First-principles data

When a nearest-neighbor Nb_Zr–F_O pair in monoclinic ZrO2 (charge 0, spin 1, on the O site with 3 Zr at a mean 2.09 Å, about C1 symmetry, nucleus: Nb with 6 O at 2.09 to 2.28 Å and 1 F at 2.22 Å, part of the defect and with the most spin) is calculated with DD-PBE0 on HSE06 geometries (remark: transition-metal guests' couplings missed their lab check; much of the isotropic part may be the PAW potential's error; the PAW potential put a test molecule's isotropic part far off; the orbital term is left out, and may be large), the ⁹³Nb isotropic hyperfine coupling constant is -257 MHz. We ran DD-PBE0 on HSE06 geometries on Nb on Sn's site next to a vacancy of Sn in rutile SnO2 (P42/mnm) (charge -2, spin 1/2, about C1 symmetry, nucleus: Nb with 6 O at 1.80 to 2.17 Å, part of the defect, 5.02 Å from the atom with the most spin) (remark: transition-metal guests' couplings missed their lab check) and found that its ⁹³Nb isotropic hyperfine coupling constant is -0.14 MHz and its dipolar ⁹³Nb hyperfine coupling T (A∥ = A_iso + 2T) is 0.15 MHz. We ran r2SCAN on HSE06 geometries on a nearest-neighbor Sc_Hf–Nb_Hf pair in monoclinic HfO2 (charge +1, spin 1/2, about C1 symmetry, nucleus: Nb with 7 O at 1.88 to 2.28 Å, part of the defect, 4.27 Å from the atom with the most spin) (remark: transition-metal guests' couplings missed their lab check; in a test radical the isotropic part was over 25% off the all-electron value) and found that its ⁹³Nb isotropic hyperfine coupling constant is -0.27 MHz and its dipolar ⁹³Nb hyperfine coupling T (A∥ = A_iso + 2T) is -0.13 MHz.